Calculated properties

CrW5Mo3 (space group Imm2) | HISS (remark: doubtful: it includes the strain energy of another functional's geometry) | mixing enthalpy with respect to I4/mmm Mo8Cr and I4/mmm W8Cr -12.18 meV per atom